Formula; Symmetry; Theory; Shear modulus [GPa]; Young's modulus [GPa]
V2B; I4/mcm; DFT-r2SCAN; 208; 490
Al7Co8Mg; Pm-3m; DFT-r2SCAN; 139; 334